Formula & System & Theory & Remark & Result \\
\hline
one Cd atom on free-standing pristine monolayer 1T-ZrS2 & at the transition state for passing through & r2SCAN+rVV10 & - & distance of the atom from the monolayer mid-plane 0.02 Å; Bader charge of Cd 0.73 e; r$_{min}$(Cd–S) 2.43 Å; r$_{min}$(Cd–Zr) 2.73 Å; energy required to deform the sheet 4.39 eV \\
an isolated pair of neutral Kr and Lu atoms & lowest electronic state found, relative to the separate atoms & scalar-relativistic CCSD(T) & not checked against measurements & E$_{int}$ at R = 2 Å 5.487 eV; E$_{int}$ at R = 2.2 Å 2.803 eV; E$_{int}$ at R = 2.4 Å 1.500 eV; E$_{int}$ at R = 2.6 Å 0.866 eV; E$_{int}$ at R = 2.8 Å 0.486 eV; E$_{int}$ at R = 3.75 Å 0.050 eV \\
aqueous complexation reaction Al(HO$_2$)$_2$(H$_2$O)$_4$⁺ + HO$_2$⁻ = Al(HO$_2$)$_3$(H$_2$O)$_3$⁰ + H$_2$O & ligand, in any protonation state: peroxide & r2SCAN-D4/SMD//B3LYP-D4 with no outer waters & the same calculation in ωB97M-V/SMD missed its lab check; the method's mean absolute error on like measurements is 8.8 log units & common logarithm of the equilibrium binding constant at 25 °C 14.2 \\
gaseous PCl5⁻ & doublet, anion of: phosphorus pentachloride & ωB97X-D3(BJ) & - & net atomic charge of phosphorus in the Hirshfeld scheme 0.23 e; algebraically smallest Hirshfeld charge of an individual chlorine atom -0.28 e; most positive stockholder (Hirshfeld) charge of any Cl atom -0.12 e; Hirshfeld spin density on P 0.33; minimum Cl atomic spin population (Hirshfeld) 0.00; maximum Hirshfeld spin population ρ$_s$(Cl) 0.17 \\
gas-phase dissociation SnHEt⁺ → SnH⁺ + C2H5 & - & ωB97M-V//ωB97X-D3(BJ) & not checked against measurements & fragmentation energy at 0 K 1.53 eV \\
elementary step HI* + O* → OH* + I* on RhAl(110) with mixed Al/Rh termination & - & rev-vdW-DF2 & this method missed its lab check; the top lies below the separated reactants or products & activation energy relative to the separately adsorbed reactants -0.03 eV \\
monoclinic hafnium dioxide & Mo atom occupying a Hf lattice site (Mo$_{Hf}$), spin magnetic moments of 2 and 1 μB in charge states -2 and -3, respectively & DD-r2SCAN & one charge is never the lowest (negative U); the carrier changes its orbital on the way; from an extrapolated curve; such barriers missed their lab check, and real ones can be far lower & classical thermal barrier for electron capture from the 1D configuration-coordinate model, starting charge state -2 0.27 eV; Marcus barrier for conduction-band electron capture by the -2 charge state 0.23 eV \\
transfer of the CH$_3$C(CH$_2$)(CH$_3$)N ligand from adsorbed Mo(CH$_3$C(CH$_2$)(CH$_3$)N) to the Mo(321) surface, giving Mo* and CH$_3$C(CH$_2$)(CH$_3$)N* & - & harmonic transition-state theory on optB88-vdW//rev-vdW-DF2 & the same calculation in rev-vdW-DF2 missed its lab check on barriers; an earlier saddle may be higher & log10 k$_f$(200 °C) in s⁻¹ 5.7; log10 k$_f$(300 °C) in s⁻¹ 7.1; log10 k$_f$(400 °C) in s⁻¹ 8.1; log10 of the site-normalized backward rate constant in s⁻¹ at unit coverages, 300 °C 5.5 \\
gaseous HfF2(NH3) & name: amminedifluorohafnium & B2GP-PLYP-D3(BJ)//ωB97X-D3(BJ) & the spin-orbit correction may lower a closed shell slightly too much & electronic energy of the triplet state with respect to the singlet state 0.61 eV \\
m-Hf$_{0.5}$Zr$_{0.5}$O$_2$ (001) slab in vacuum (P21/c, 6 cation layers) & Hf/Zr alternating plane by plane, after adsorption of 2 HCl per side per 27 Å² cell & r2SCAN+rVV10 & not checked against measurements; sensitive to the arrangement of H & mean bond length of Cl bound to 1 cation (at the face with the higher vacuum level) 2.55 Å; mean Bader charge of Cl bound to 1 cation (at the face with the higher vacuum level) -0.68 e; average bond length d$_{avg}$ of Cl coordinated to 2 metal atoms at the surface with higher E$_{vac}$ 2.62 Å; mean net atomic charge from Bader analysis for chlorine bonded to 2 cations at the surface with the higher vacuum energy level -0.66 e; average bond length d$_{avg}$ of O coordinated to 3 metal atoms at the surface with higher E$_{vac}$ 2.07 Å; mean net atomic charge from Bader analysis for oxygen bonded to 3 cations at the surface with the higher vacuum energy level -1.29 e \\
O-site N dopant in amorphous InGaZnO (In/Ga/Zn = 1/2/1) & O site originally coordinated by Ga (1.85 Å), Zn (1.94 Å) and In (2.27 Å) & DFT (r2SCAN) & a learned potential made the glass; not checked against measurements, and a related check on crystals missed; one site in one model & ε(+/−) − E$_v$ 0.78 eV \\
the gas-phase protolysis Ni(CH2CHCH2)Cp + HCl → NiCpCl + CH3CHCH2 & - & transition-state theory with Eckart tunneling on PBE0-D3(BJ)//ωB97X-D3(BJ) & the same calculation in ωB97M-V missed its lab check on rates; needs a change of spin, so may be far slower & common logarithm of the limiting high-pressure second-order rate constant in cm³/(molecule·s) at 100 °C via the triplet pathway -20.6; common logarithm of the limiting high-pressure second-order rate constant in cm³/(molecule·s) at 200 °C via the triplet pathway -18.7; common logarithm of the limiting high-pressure second-order rate constant in cm³/(molecule·s) at 300 °C via the triplet pathway -17.4; common logarithm of the limiting high-pressure second-order rate constant in cm³/(molecule·s) at 400 °C via the triplet pathway -16.5 \\
zb-AlN:Ca,Zr with Ca on 4.17% and Zr on 4.17% of cation sites & zero pressure, one Al$_{44}$Ca$_2$Zr$_2$N$_{48}$ SQS & r2SCAN+rVV10 & - & V per cation 21.68 Å^3 \\
gas-phase reaction Al(CH3)BrCl → Al(CH3)Cl + Br & - & a collision-limit estimate on ωB97M(2)//PBE0-D3(BJ) with Lindemann falloff & not checked against measurements & lg(k$_{upper}$ / s⁻¹) at 300 °C, 100 Pa of N$_2$ -22.6 \\
free pair of neutral chromium and yttrium atoms & lowest-energy state found, with respect to the isolated atoms & scalar-relativistic Hartree-Fock & not checked against measurements & E$_{int}$ at R = 0.25 Å 9702.9 eV; E$_{int}$ at R = 0.3 Å 6440.1 eV; E$_{int}$ at R = 0.35 Å 4324.4 eV; E$_{int}$ at R = 0.4 Å 2977.5 eV; E$_{int}$ at R = 0.45 Å 2134.6 eV; E$_{int}$ at R = 0.5 Å 1573.6 eV \\
a Si vacancy near the interface of SiO2 on Si(001) under 1.5% biaxial compression & 7.7 Å into the Si from interface 1, at a site bonded to 4 Si & hybrid DFT (HSE06) & one site in one model; this method missed its lab check & isotropic Si-29 hyperfine coupling constant of the atom with the largest spin density, charge state -1 -190.0 MHz \\